Computed values

monoclinic Ac2BiH3 (C2/m, #12) by HSE => calculated direct gap Eg^dir 1.39 eV, calculated Eg (with SOC) 0.79 eV, calculated smallest direct gap including spin–orbit coupling (SOC) 1.06 eV
triclinic C18H22N8O2S2 (P-1, #2) by r2SCAN+rVV10 => formation energy relative to the convex hull 200 meV/atom, crystal binding energy relative to isolated atoms 4.74 eV atom⁻¹, crystallographic density Dx 1.57 g/cc
rhombohedral MnCo2Al4 (R-3m, #166) by r²SCAN => wavelength of the dip in R(λ) 430 nm, dip reflectance 36 %
tetragonal AgMg2InSe4 (I-42m, #121) by r2SCAN+rVV10 => effective mass of conduction electrons within the a–b plane 0.17 m₀, electron effective mass me* along the c direction 0.19 m₀